DFT results

L10 PtZn, +2% biaxial strain parallel to (001), zero out-of-plane strain by PET-OMat-S (machine-learned potential) → E_strained − E_unstrained 13.04 meV per atom, mean in-plane stress (negative in compression) 6.805 GPa
δ′-LiAl3 (Pm-3m), +4.5% shear strain between [001] and [110] by CHGNet 0.3.0 (machine-learned potential) → lowest Γ-point phonon frequency excluding acoustic modes (imaginary reported as negative) 129.1 1/cm
hexagonal NaPSn (P6₃mc, No. 186) by AM05 → atomic volume 25.4 Å3/atom
CuAu-ordered Ga₀.₅Al₀.₅N by MACE-MPA-0 (machine-learned potential) → VRH shear modulus G 105.6 GPa, Hill Young's modulus E_H 262.8 GPa, elastic stiffness coefficient c11 353.0 GPa, elastic stiffness coefficient c12 36.15 GPa, elastic stiffness coefficient c13 131.2 GPa, elastic stiffness coefficient c33 235.8 GPa
matlockite (PbFCl) (P4/nmm), -1.5% biaxial strain in the (001) plane by RPBE (remark: doubtful) → directional harmonic mean hole mass ⟨1/m_h*⟩⁻¹ 0.988 m0
monoclinic AsGa₄PSb₂ (Cm, No. 8), under biaxial strain of -0.8% in the (001) plane by PBEsol → longest center-to-vertex distance in the As coordination polyhedron 2.467 Å, (001) out-of-plane strain 0.598 %
cubic H₆LiNaSi (F4̄3m, No. 216), uniaxially strained by +1% along [111] by PBEsol → theoretical band gap 1.29 eV
tetragonal Al₃GaP₂Sb₂ (P4̄m2, No. 115), under biaxial strain of +3% in the (001) plane by PBE → (001) out-of-plane strain -3.093 %
rhombohedral Ga₂InO₆Sc (R3, No. 146), under biaxial strain of +3% in the (0001) plane by PBE → theoretical smallest direct gap 2.151 eV
Sn2PtS3Se3 (Cm) by optB88-vdW → theoretical smallest direct gap 1.005 eV
monoclinic InLuO₇Si₂ (C2, No. 5) by PBE → theoretical smallest direct gap 3.344 eV
SnHfO4 (P-421m), +3% uniaxial strain along [110], other dimensions held by PBEsol → conduction-band effective mass 0.37 m0
Cu2O (Pn-3m) by PBE+D3 → lowest Γ-point phonon frequency excluding acoustic modes (imaginary reported as negative) 57.58 1/cm
In₂S₃Sb₂SeTe₂, two-dimensional (2D) nanosheet by HSE06@PBE (remark: doubtful) → valence band maximum below the vacuum level 5.34 eV
monoclinic ordered Si₀.₅Ge₂.₅N₄ (Pm, No. 6) by LDA → theoretical band gap 3.11 eV
trigonal ordered Ge₀.₈₁₂₅Si₀.₁₈₇₅ (P3m1, No. 156) by PBEsol → ΔH_f 0.02 eV atom⁻¹
HfSiO4 (F-43m), -0.8% biaxial strain in the (001) plane by r2SCAN → theoretical smallest direct gap 5.353 eV
triclinic Fe₄Li₃O₈Ti (P1̄, No. 2) by PBE+U → atomic volume 9.7 Å3/atom
monoclinic InZn (C2/m, No. 12) by PBEsol → atomic volume 20.1 Å3/atom
monoclinic MgMnSeTe (Pm, No. 6) by HSE06 → largest local magnetic moment (spin contribution) 4.446 μB
trigonal ClPZr (P3m1, No. 156), under biaxial strain of +2.4% in the (0001) plane by PBE+D3(BJ) → (0001) out-of-plane strain -1.104 %
Ti2Si3C5 (P3m1), -1% uniaxial strain along [0001] by r2SCAN → mean electronic dielectric constant ε_∞ 10.27, zero-frequency electronic refractive index (directional average) 3.205
rhombohedral Na₂NbO₆Sb (R3̄, No. 148) by PBEsol → static k value 32.7
orthorhombic O₉Pb₃Sn₂Zr (Cmmm, No. 65) by PBEsol → atomic volume 13.8 Å3/atom
cubic ordered ZnTe₀.₂₅Se₀.₇₅ (P4̄3m, No. 215), at 4 gigapascals by PBE → lowest Γ-point phonon frequency excluding acoustic modes (imaginary reported as negative) 60.01 1/cm, birefringence Δn (n_e − n_o) 0.000
tetragonal Al₂CoNb (P4/mmm, No. 123), in the ferromagnetic phase by r2SCAN → DOS within ~0.4 eV of E_F 0.553 states/eV per atom, spin polarization near E_F -50.59 %, largest local magnetic moment (spin contribution) 1.735 μB
monoclinic GePdPtSi (Pm, No. 6) by PBE → DOS within ~0.2 eV of E_F 0.265 states/eV per atom
Ba3ZrTi2O9 (P4mm), -1.2% biaxial strain in the (001) plane by CHGNet 0.3.0 (machine-learned potential) → atomic volume 14.0 Å3/atom
hexagonal Al₃Sb₃Zr₁₀ (P6̄2m, No. 189), under biaxial strain of +2.4% in the (0001) plane by SevenNet-l3i5 (machine-learned potential) → atomic volume 22.4 Å3/atom
CrFe3O6 (R3) by PBE → lattice constant a 5.017 Å, cell parameter along the c axis 13.81 Å, crystal density 5.220 g/cm3, mean NN distance 1.936 Å, minimum distance from Cr to its nearest neighbors 1.932 Å, longest center-to-vertex distance in the Cr coordination polyhedron 2.006 Å
Al4PAs3 (Pmm2), +2% biaxial strain in the (001) plane by LAK → atomic volume 23.3 Å3/atom
4H-CSi, uniaxially strained by +2% along [112̄0] by MACE-MPA-0 (machine-learned potential) → lowest Γ-point phonon frequency excluding acoustic modes (imaginary reported as negative) 185.8 1/cm